## Aem2 Ta3S2(010) on I41/amd Mg2NF(101)
r2SCAN+rVV10 results
remark: this method failed a lab check: work of separation
work of separation W$_{sep}$: 0.40 J m⁻²

## LaYO$_{3}$ (110) covered by hexagonal MoTe$_{2}$ (0001)
r2SCAN+rVV10 results
work of separation W$_{sep}$: 0.34 J m⁻²
minimum atom–atom distance between film and substrate: 3.36 Å
interfacial dipole: 0.73 eV

## CaSb$_{2}$O$_{6}$ (10$\bar{1}$2) covered by MgSiN$_{2}$ (010)
r2SCAN+rVV10 results
work of separation W$_{sep}$: 2.07 J m⁻²
minimum atom–atom distance between film and substrate: 1.73 Å
interfacial dipole: 0.46 eV

## Pr$_{2}$O$_{2}$Se (0001)/Al$_{2}$TiO$_{5}$ (010) heterojunction
r2SCAN+rVV10 with HSE06 band edges results
remark: 4f levels left out
valence band offset E$_{v}$(Pr$_{2}$O$_{2}$Se) − E$_{v}$(Al$_{2}$TiO$_{5}$): 2.70 eV
conduction band offset E$_{c}$(Pr$_{2}$O$_{2}$Se) − E$_{c}$(Al$_{2}$TiO$_{5}$): 0.98 eV

## Cr$_{3}$Ge/diamond (111)
r2SCAN with HSE06 band edges results
remark: this method failed its lab check
barrier height Φ$_{Bn}$: 3.82 eV
barrier height Φ$_{Bp}$: 1.48 eV

## amorphous Zr$_{0.7}$La$_{0.3}$O$_{1.13}$N$_{0.48}$/MoS$_{2}$ monolayer insulator-semiconductor interface
DFT (r2SCAN) results
remark: a learned potential made the glass; this method failed its lab check
density ρ of the insulating film: 5.492 g/cm^3
high-frequency dielectric constant of the insulator: 5.115

## cubic CdS (100)/InGaAs$_{2}$ (001) [zincblende (100)] heterojunction, lattice match 4
r2SCAN+rVV10 results
remark: not checked against measurements
valence band offset E$_{v}$(CdS) − E$_{v}$(InGaAs$_{2}$): -0.99 eV
conduction band offset E$_{c}$(CdS) − E$_{c}$(InGaAs$_{2}$): 0.29 eV

## Zr (0001)/MoSe$_{2}$ monolayer
r2SCAN+rVV10 with HSE06 band edges results
remark: this method failed a lab check: a barrier's change between two contacts, against spectra
barrier height Φ$_{Bn}$: 0.684 eV
barrier height Φ$_{Bp}$: 1.121 eV